## Cu4PtNi2Al (R-3m)
WC results
D(E) averaged from about 0.2 eV below to about 0.2 eV above EF: 0.512 states/eV per atom

## NiIn2 intermetallic (No. 225)
AM05 results
remark: without LO-TO splitting
highest Γ-point phonon frequency: 177 cm⁻¹

## C15 Au2Bi
PBE results
a-axis lattice constant: 8.085 Å
crystallographic density Dx: 15.15 g cm⁻³
nearest-neighbor distance averaged over all atoms: 3.023 Å
experiment: a = 7.94 Å (C15 (Cu2Mg type)), density = 15.6 g/cm³ (maldonite)

## WSeTe (No. 187)
rev-vdW-DF2 results
volume per atom: 22.9 Å^3/atom

## In3Ga2P5 (indium gallium phosphide) (No. 119), +2.4% uniaxial strain along [100], other dimensions held
LDA results
hole conductivity effective mass (directional harmonic mean): 0.150 mₑ
energy difference ΔE with respect to the unstrained lattice: 5.392 meV/atom
uniaxial stress σ (positive in tension): 3.063 GPa

## RuGe (Pm-3m), +2.4% uniaxial strain along [001]
PBE results
energy difference ΔE with respect to the unstrained lattice: 7.894 meV/atom
uniaxial stress σ (positive in tension): 7.263 GPa

## Pb2ZrTiO6 (P4/mmm)
LDA results
hole conductivity effective mass (directional harmonic mean): 0.435 mₑ

## Fe7Co5Ni2 intermetallic (No. 10), -1% uniaxial strain along [001]
PBEsol results
d_max from Ni to its first coordination shell: 2.806 Å
avg. transverse strain εT: 0.441 %

## rutile iron(II) fluoride, +3.38% shear strain between [110] and [001]
PBEsol results
remark: doubtful: it includes the strain energy of another functional's geometry
energy difference ΔE with respect to the unstrained lattice: 1.124 meV/atom

## Pb8S3Se3Te2 (No. 6)
rev-vdW-DF2 results
remark: doubtful
a-axis lattice constant: 4.386 Å
mean radius of the first coordination shell around the lead site: 3.015 Å

## LaCdCr3O7 (lanthanum cadmium chromium oxide) (No. 35)
r²SCAN results
largest local magnetic moment (spin contribution): 2.860 μB

## Zr3N (zirconium nitride) (No. 167), -0.75% biaxial strain in the (0001) plane
PBEsol results
remark: without LO-TO splitting
highest Γ-point phonon frequency: 521 cm⁻¹